First-principles data

Compound; Space group; Method; Result
Tl2OsCl6; I4/mmm, tetragonal; r2SCAN+rVV10 shifted to the HSE06 gap; "refractive index at long wavelengths 2.18; electronic permittivity 4.77; refractive index at 589 nm 2.35; birefringence at long wavelengths 0.099; birefringence at 589 nm 0.259; onset of direct absorption at 1 per μm 1.63 eV"
MgNiCl4; Imma; r2SCAN+U shifted to the HSE06 gap; "refractive index at long wavelengths 1.78; electronic permittivity 3.18; refractive index at 589 nm 1.81; birefringence at long wavelengths 0.022; birefringence at 589 nm 0.025; Abbe number 38"